Computed values

At the r2SCAN+rVV10 level, a top Al atom (originally bonded to 3 O) carrying 1 CH3COO (the surface has 1 H on its O atoms) on bare α-Al2O3(0001) (1.37 nm² cell) shows a Bader charge of the Al atom of 2.59 e, a total Bader charge of the ligands of -0.83 e, an outward displacement of the Al atom of 0.44 Å, a shortest bond distance from the Al atom to the surface of 1.73 Å and a N_b(Al–surface), remaining of 3.